Computed values

crystal; space group; method; mean distance from Sc to its 3 nearest neighbours [Å]; mean distance from Y to its 3 nearest neighbours [Å]
monoclinic ScY2N2; Cm; DFT (r2SCAN); 2.285; 2.368